Simulation summary

Compound	System	Theory	Remark	Atoms-in-molecules (AIM) charge on the P undergoing attack [e]	net Bader charge on the double-bond oxygen [e]
phosphorus-doped oxide (PSG) with 1 P per 8 Si (Si<sub>32</sub>P<sub>4</sub>O<sub>74</sub> cell)	reaction P=O + NH3 → P(NH2)-OH of one molecule with one P=O bond, at one 1.45 Å bond picked as typical, with the attacked P bonded to 4 O, and the double bond's O to 1 P, before the molecule comes	r2SCAN+rVV10	the glass is a bond-switching model	3.77	-1.47